With rev-vdW-DF2, we obtain for HfTeF2 (space group R3m) an atomic volume of 16.3 Å³ per atom.
With TM, we obtain for Ba2ScBiO6 (space group R-3) an atomic volume of 14.8 Å³ per atom.